* La4IrSe2S in P2/m: r²SCAN+rVV10 unscreened plasma energy of free electrons 2.55 eV, least unscreened plasma energy over polarisations 2.03 eV, lowest plasmon 11.67 eV, sunlight absorbed by an opaque piece 64 %, daylight through a 10 nm film 64 %, width of hyperbolic range 0.00 eV